Simulation summary

Calculations on a CuGaTeSe(010) slab in No. 9 (GaTeSe-terminated, with Cu beneath, from the bulk band edges) with r²SCAN+rVV10 yield a conduction band minimum below the vacuum level of 4.24 eV.
Calculations on a Ba3CaPdO6(10-11) slab in No. 167 (O-terminated, with BaCa beneath and, on the other side, Ba-terminated, with O beneath) with r2SCAN yield a mean surface energy γ of 1.13 J m-2, an ESS − EV (filled surface states) of 0.44 eV, an empty surface state depth below EC of 0.92 eV and a directionally averaged mean tensile surface stress f of 0.5 N/m.
Calculations on a KVP2S7(021) slab in No. 5 (S-terminated, with S and P beneath, from the bulk band edges) with r2SCAN yield a conduction band minimum below the vacuum level of 4.58 eV.
Calculations on Cl on S's site in CaCu2S2 in P-3m1 (in the growth that favours it most) with r²SCAN with HSE06 band edges (remark: further charges may be stable) yield a defect formation energy at the valence band maximum (q = +1) of 0.41 eV and a defect formation energy at the valence band maximum (q = -1) of 5.17 eV.
Calculations on a Ba2SnS3F2(111) slab in No. 62 (terminated by 2 S, with a half layer of Sn, a half layer of S and Sn beneath, from the bulk band edges) with HSE06 yield a conduction band minimum below the vacuum level of 3.39 eV.
With HSE06, we obtain for a Sr3Al2Bi4(100) slab in No. 15 (Al-terminated, with Bi beneath, from the bulk band edges) a conduction band minimum below the vacuum level of 3.29 eV.
With r²SCAN+rVV10 with HSE06 band edges, we obtain for Ho on Sn's site in SnGeTe2 in R3m (remark: further charges may be stable; 4f levels left out) a (+1/0) level relative to the valence band maximum of 0.28 eV and a donor ionization energy (+1/0) of 0.00 eV.
With r²SCAN+rVV10, we obtain for the (110) surface of rock-salt ScBi in Fm-3m (ending in half a plane of ScBi over ScBi) a surface energy σ of 0.98 J m-2.
Calculations on BiSbAs2 in No. 160 with r²SCAN+rVV10 yield an E_exf of 31.2 meV Å⁻², an exfoliation energy of 109 meV/atom, an interlayer binding energy for an energetically more favourable stacking of 36.4 meV Å⁻² and a work function difference ΔΦ between the two faces of the monolayer of 1.17 eV.
With HSE06, we obtain for a S monovacancy (V(S)) in La3ZnAlS7 in No. 173 (6c site (0.1, 0.58, 0.27)) (remark: further charges may be stable) a (+2/0) level relative to the valence band maximum of 2.13 eV and a (+2/0) level's depth below the conduction band minimum of 1.18 eV.
Calculations on Fe substituting for Cu (Fe(Cu)) in Cu2CdGeSeS3 in No. 8 with r²SCAN with HSE06 band edges (remark: further charges may be stable) yield a (+1/0) level relative to the valence band maximum of 1.10 eV and a donor ionization energy (+1/0) of 0.31 eV.
With r²SCAN+rVV10 with HSE06 band edges, we obtain for As substituting for P (As(P)) in CdSbP in No. 5 (at the allowed chemical potentials that minimize its formation energy) a formation energy ΔEf with the Fermi level at the center of the bandgap of -0.07 eV.
Calculations on Sc4TeS2 in Cmcm with r2SCAN yield a calculated band gap of 0.00 eV.
With r2SCAN, we obtain for an excess electron self-trapped as a small polaron in trirutile Li2GeF6 an energy gain of the trapped state over the delocalized state of 1.80 eV, a level depth from the CBM (E_CBM − E) of 4.26 eV, a distortion energy E_dist of 2.46 eV and a hopping energy barrier E_hop of 1.05 eV.
Calculations on a TbCo2In(101) slab in No. 51 (Co-terminated, with In beneath) with r2SCAN yield a workfunction of 4.18 eV.
With HSE06, we obtain for a chemically disordered alloy of Sc0.625La0.375VO4 in No. 141 a calculated band gap of 4.25 eV.
With r²SCAN+U, we obtain for a chemically disordered alloy of Al0.5Ti1.5O3 in No. 2 a mean abs. μ_spin in Ti spheres of 0.63 μB.
Calculations on Cl substituting for Se (Cl(Se)) in Te2Se in No. 186 with HSE06 yield a (+1/0) level relative to the valence band maximum of 0.80 eV and a donor ionization energy (+1/0) of 0.00 eV.
Calculations on BSeF in No. 160 with r²SCAN+rVV10 yield an E_exf of 15.9 meV Å⁻², an exfoliation energy of 49 meV/atom, an interlayer binding energy for an energetically more favourable stacking of 16.2 meV Å⁻² and a work function difference ΔΦ between the two faces of the monolayer of 1.63 eV.
With r²SCAN with HSE06 band edges, we obtain for N substituting for O (N(O)) in brookite TiO2 in No. 61 (8c site (0.18, 0.51, 0.35)) (remark: further charges may be stable) a no-phonon line energy for electron trapping by the defect in charge state 0 of 2.26 eV, a Franck-Condon shift dFC for capture of an electron by a center of charge 0 of 1.01 eV, an average phonon energy for electron capture in charge state 0 of 66 meV, a Huang–Rhys factor S (lower bound, electron capture, q = 0) of 15.4, a classical CC-diagram barrier to nonradiative electron trapping by a defect of charge 0 of 0.39 eV and an Eem (radiative e⁻ capture, initial charge 0) of 1.25 eV.
With r²SCAN with HSE06 band edges, we obtain for Br on S's site in NaS2 in I-42d (site 16e at 0.03 0.25 0.3) a free-to-bound emission linewidth at room temperature (electron capture in charge state 0) of 0.40 eV.
Calculations on Li substituting for Zn (Li(Zn)) in Mg4ZnSe5 in No. 160 with DD-RSH-CAM (remark: further charges may be stable) yield an acceptor ionization energy (0/−1) of 1.03 eV and a (0/−1) level's depth below the conduction band minimum of 2.98 eV.
With r²SCAN+rVV10, we obtain for a CaIn2As2(0001) slab in No. 166 (In-terminated, with As beneath) an empty surface state depth below EC of 0.20 eV and a directionally averaged tensile surface stress of -0.7 N/m.
Calculations on a NdTe3(010) slab in No. 63 (terminated by 2 Te, with Nd beneath) with r²SCAN+rVV10 yield a cleavage energy Ecl of 22.7 meV Å⁻² and a directionally averaged tensile surface stress of 0.0 N/m.